{"compound": "Be2BO3F", "space_group": "#167", "method": "HSE06 hybrid DFT", "computed largest gap near EF [eV]": 8.159, "computed energy gap between occupied and unoccupied states [eV]": 8.159}
{"compound": "SrScCuTe3(110)", "space_group": "#63", "system": "film 12.1 angstroms in thickness", "method": "DFT (PBEsol)", "VBM depth below vacuum [eV]": 4.46}
{"compound": "AgAlClBr3", "space_group": "P1", "method": "WC", "computed band-gap energy [eV]": 3.55}
{"compound": "NbO-type tungsten mononitride", "system": "C substitutional on N, site fraction 1/12", "method": "HSE06 hybrid DFT", "DOS within ~0.4 eV of EF [states/eV per atom]": 0.219}
{"compound": "Lu2ZnO4", "space_group": "#12", "system": "Er substitutional on Lu (site 2 of 2), site fraction 1/8", "method": "DFT (PBEsol)", "total magnetic moment per cell [μ_B]": 3, "largest local spin magnetic moment μ_spin [μ_B]": 2.865}
{"compound": "MgAl2GeN4", "space_group": "#6", "system": "O substitutional on N (next to 1 Al, 1 Ge and 2 Mg), site fraction 1/16", "method": "DFT-LDA", "remark": "doubtful: it includes the strain energy of another functional's geometry", "substitution energy E_sub [eV]": -1.08}
{"compound": "Sr2MnO3Cl", "space_group": "#129", "method": "DFT-LDA", "net spin moment [μB/atom]": 0.57}
{"compound": "Pt4S3Se3Te2", "space_group": "#1", "system": "vanadium substitutional on Pt (next to 5 S and 1 Se), site fraction 1/8", "method": "DFT (PBEsol)", "DOS within ~0.4 eV of EF [states/eV per atom]": 0.350, "spin polarization near the Fermi level [%]": 22.48, "total magnetic moment per cell [μ_B]": 2.071, "largest local spin magnetic moment μ_spin [μ_B]": 2.354}
{"compound": "Ca2Pt2Cd", "space_group": "#71", "method": "r2SCAN meta-GGA", "DOS within ~0.2 eV of EF [states/eV per atom]": 0.390}
{"compound": "CoPtNi5(11-20)", "space_group": "#160", "system": "film 5.1 angstroms in thickness", "method": "DFT (PBEsol)", "average nearest-neighbor distance ⟨dNN⟩ [angstrom]": 2.370, "z_max − z_min of the slab's atomic positions [angstrom]": 4.148, "minimum distance between any two atoms [angstrom]": 2.308}
{"compound": "NbTi2C3", "space_group": "P-3m1", "system": "(10-10) surface, 13.3 Å film", "method": "MACE-MPA-0 (machine-learned potential)", "E_surf [J/m2]": 3.53}
{"compound": "RuIrCu2Al8", "space_group": "#21", "method": "HISS", "DOS within ~0.4 eV of EF [states/eV per atom]": 0.298}